First-principles data

compound & case & theory & remark & log10[uptake rate on Ru(0001) / uptake rate on SiO$_{2}$] at 150 °C & log10[uptake rate on Ru(0001) / uptake rate on SiO$_{2}$] at 350 °C \\
\hline
clean Ru(0001) compared with amorphous SiO$_{2}$ with an OH density of 4.1 nm⁻² & initial uptake of (ethylcyclopentadienyl)(pyrrolyl)ruthenium after the inhibitor bis(dimethylamino)dimethylsilane (100 Pa; a layer with a one-molecule gap in each cell wherever it stays), under 10 Pa of precursor & transition-state theory on r2SCAN+rVV10 (no better than guessing on published processes) & this method missed its lab check on sticking probabilities; first steps on ideal surfaces, not a film's selectivity; one patch of a glass that a learned potential made; the slab has a lower form; this approach missed its lab check on selectivity; uptake on Ru(0001) is rough; uptake on SiO2 is rough & 14.2 & 6.4 \\